First-principles data

Within PBE, the ordered Mg0.5Zn0.5Se(11-20) surface in P3m1 (6.2 Å film) is found to have a surface formation energy of 0.37 J/m2. the ε-dititanium nitride(0 0 1) surface in P42/mnm (9.1 Å film) was studied in PBE, where its surface formation energy equals 2.68 J/m2. the Al3P2As(11-20) surface in P3m1 (5.9 Å film) was studied in PBE, where its surface formation energy equals 0.87 J/m2. The (1 0 0) surface of Pb2CdAs2 (lead cadmium arsenide) in Cmc21 (9.0 Å film) was studied in PBE, where its surface formation energy equals 0.37 J/m2. Within PET-MAD-S 1.6 (machine-learned potential), the ordered PbS0.5Se0.5(1 1 0) surface in P4/mmm (6.0 Å film) is found to have a surface formation energy of 0.14 J/m2. Within Buckingham (force field), the titania-II(0 1 0) surface in Pbcn (11.0 Å film) is found to have a surface formation energy of 1.85 J/m2. In experiments on TiO2 (rutile, P42/mnm), the mean surface energy is 2.2 J/m² (anhydrous surface). the iron(0 0 1) surface in Fm-3m (18.7 Å film) was studied in PET-MAD-S 1.6 (machine-learned potential), where its surface formation energy equals 3.62 J/m2. When Fe (phase not stated) is measured, the mean surface energy is 2.1 J/m² (generally measured just below melting point). Within EAM (force field), the hcp ruthenium metal(10-10) surface in P63/mmc (7.0 Å film) is found to have a surface formation energy of 2.93 J/m2. Within PBEsol, the (100) surface of LiSbTe2 in P-421m (14.6 Å film) is found to have a surface formation energy of 0.21 J/m2. Within SevenNet-l3i5 (machine-learned potential), the VCr2As2I2(0 0 1) surface in C2/m (6.1 Å film) is found to have a surface formation energy of 0.13 J/m2. The (1 0 1) surface of PtSi4 (platinum silicide) in P4/nbm (7.3 Å film) was studied in PBE, where its surface formation energy equals 0.76 J/m2. Within LDA, the hcp lithium metal(0001) surface in P63/mmc (12.7 Å film) (remark: doubtful: it includes the strain energy of another functional's geometry) is found to have a surface formation energy of 0.54 J/m2. The (100) surface of stishovite (SiO2) in P42/mnm (10.6 Å film) was studied in MS2 (remark: doubtful: it includes the strain energy of another functional's geometry), where its surface formation energy equals 1.37 J/m2. In the lab, SiO2 (amorphous) shows a mean surface energy of 0.26 J/m² (296 K, total surface energy, anhydrous, heat of solution). The (1 1 0) surface of TiNbSi4 (titanium niobium silicide) in F222 (6.2 Å film) was studied in PBEsol, where its surface formation energy equals 2.68 J/m2. Within PW91, the ordered RbCl0.5Br0.5(1 1 0) surface in P4/mmm (8.7 Å film) (remark: doubtful: it includes the strain energy of another functional's geometry) is found to have a surface formation energy of 0.16 J/m2. Within LDA, the Ge5Si2C(11-20) surface in P3m1 (9.4 Å film) (remark: doubtful: it includes the strain energy of another functional's geometry) is found to have a surface formation energy of 0.63 J/m2. Within r²SCAN+D3(BJ), the (11-20) surface of Cd2Hg2SeTe3 in R3m (4.6 Å film) (remark: doubtful: it includes the strain energy of another functional's geometry) is found to have a surface formation energy of 0.27 J/m2. Within PET-MAD-S 1.6 (machine-learned potential), the hexagonal close-packed platinum(10-10) surface (7.2 Å film) is found to have a surface formation energy of 1.39 J/m2. Measurements on Pt (Fm-3m) find a mean surface energy of 2.28 J/m² (solid at melting point). the Sr2Li2CTe(1 0 0) surface in Pmn21 (6.2 Å film) was studied in PBE+D3(BJ) (remark: doubtful: it includes the strain energy of another functional's geometry), where its surface formation energy equals 0.69 J/m2. the ordered Mg0.5Zn0.5S0.75Se0.25(11-20) surface in P3m1 (3.9 Å film) was studied in SevenNet-l3i5 (machine-learned potential), where its surface formation energy equals 0.38 J/m2. The (10-11) surface of AgAl in R-3m (5.1 Å film) was studied in MACE-MPA-0 (machine-learned potential), where its surface formation energy equals 0.75 J/m2. the sodium lutetium sulfide(11-20) surface in R-3m (5.7 Å film) was studied in LDA, where its surface formation energy equals 1.15 J/m2. the ordered Cd0.5Hg0.5Se0.5Te0.5(11-20) surface in R3m (9.1 Å film) was studied in PBE, where its surface formation energy equals 0.15 J/m2. Within PBEsol, the titanium monosilicide(0 1 0) surface in Cmmm (8.3 Å film) is found to have a surface formation energy of 1.40 J/m2. The (110) surface of LuAuSn in F-43m (4.7 Å film) was studied in r²SCAN (remark: doubtful: it includes the strain energy of another functional's geometry), where its surface formation energy equals 1.23 J/m2. Within PBE, the (11-20) surface of TiS in P-6m2 (4.9 Å film) is found to have a surface formation energy of 1.47 J/m2. Within r²SCAN, the lithium nickelate(0 0 1) surface in I41/amd (4.2 Å film) (remark: doubtful: it includes the strain energy of another functional's geometry) is found to have a surface formation energy of 1.55 J/m2. The (1 1 0) surface of InSn intermetallic in P4/mmm (9.4 Å film) was studied in r²SCAN, where its surface formation energy equals 0.46 J/m2. The (100) surface of C49 TiSi2 in Cmcm (7.0 Å film) was studied in PBE (remark: doubtful: it includes the strain energy of another functional's geometry), where its surface formation energy equals 1.93 J/m2. The (0 1 0) surface of Zr2NbMoC4 (zirconium niobium molybdenum carbide) in C2/m (8.0 Å film) was studied in r²SCAN (remark: doubtful: it includes the strain energy of another functional's geometry), where its surface formation energy equals 2.99 J/m2. the AlB2-type vanadium diboride(11-20) surface in P6/mmm (9.0 Å film) was studied in PBE, where its surface formation energy equals 3.14 J/m2. The (1 0 0) surface of SrSnP (strontium tin phosphide) in P4/nmm (8.6 Å film) was studied in PBEsol, where its surface formation energy equals 0.77 J/m2.